Crystal	Space group	Method	Result
MgHf3Ir4	R-3m	DFT (r2SCAN)	absolute value of the spin moment μ_S at the Ir site (SOC included) 0.34 μ_B; total spin mag. moment incl. SO coupling 1.35 μB per formula unit
CeThPu2P4	P2/m	DFT (r2SCAN)	absolute value of the spin moment μ_S at the Ce site (SOC included) 0.80 μ_B; absolute value of the spin moment μ_S at the Pu site (SOC included) 4.55 μ_B
TlHgFeF6	P-31c	r2SCAN+U	absolute value of the spin moment μ_S at the Fe site (SOC included) 4.09 μ_B
SrLaMnSbO6	Pc	r2SCAN+U	absolute value of the spin moment μ_S at the Mn site (SOC included) 4.21 μ_B
Li2UPd5	I4/mmm	DFT (r2SCAN)	absolute value of the spin moment μ_S at the U site (SOC included) 1.72 μ_B
Co2Ir6Ga	P42/mnm	DFT (r2SCAN)	absolute value of the spin moment μ_S at the Co site (SOC included) 1.98 μ_B; absolute value of the spin moment μ_S at the Ir site (SOC included) 0.17 μ_B; total spin mag. moment incl. SO coupling 4.83 μB per formula unit
NiPt15Zn4	P4/mmm	DFT (r2SCAN)	absolute value of the spin moment μ_S at the Ni site (SOC included) 0.94 μ_B
TlAuUTe3	P21/m	r2SCAN+rVV10	absolute value of the spin moment μ_S at the U site (SOC included) 2.05 μ_B; total spin mag. moment incl. SO coupling 1.93 μB per formula unit
Hf2NiRu	P4/mmm	DFT (r2SCAN)	absolute value of the spin moment μ_S at the Ni site (SOC included) 0.50 μ_B
Rb2YNpSe4	P2/m	r2SCAN+rVV10	absolute value of the spin moment μ_S at the Np site (SOC included) 3.59 μ_B; total spin mag. moment incl. SO coupling 3.87 μB per formula unit
Sr10Cu5W2Mo3O30	P-1	r2SCAN+U	absolute value of the spin moment μ_S at the Cu site (SOC included) 0.72 μ_B
ZnCrTeO6	P-31c	DFT (r2SCAN)	absolute value of the spin moment μ_S at the Cr site (SOC included) 1.67 μ_B; total spin mag. moment incl. SO coupling 2.00 μB per formula unit